DFT results

Formula  Space group  Case  Method  Azimuthally averaged tensile surface stress [N/m]
Sc2Rh2Ga3(001)  C2/m  Ga-terminated, with Sc beneath  r²SCAN  0.7
ErZnTl(11-24)  P63/mmc  ErZnTl-terminated, with ErZnTl beneath  r²SCAN  0.7
ZnMnSnF6(10-12)  P-31c  terminated by 2 F, with F beneath  r2SCAN+U  0.2
lithium orthoniobate(011)  P2/c  Li2O-terminated, with O beneath  r²SCAN  0.0
BaMg2Bi2(101)  I4/mmm  Bi-terminated, with Mg beneath  r2SCAN+rVV10  0.2
EuSi6  Cmcm  (110) surface, ending in 2 Si over 2 Si and Eu  r²SCAN  0.0
NiIrO4(010)  Cmmm  O-terminated, with NiIrO2 beneath  r²SCAN  1.9
glycine silver nitrate(010)  P21/c  terminated by 2 O, with H beneath  r2SCAN+rVV10  0.2
AuIn2(100)  P21/m  In-terminated, with In and Au beneath  r²SCAN  -0.1
Cu2As  P4/nmm  (100) surface, ending in half a plane of Cu2As over Cu2As  r²SCAN  -0.3
orthorhombic YFeO3  Pnma  (001) surface, ending in 2 O over O  r2SCAN+U  2.3
CaHfPt2  P4/mmm  (001) surface, ending in half a plane of Ca over Pt  r²SCAN  1.3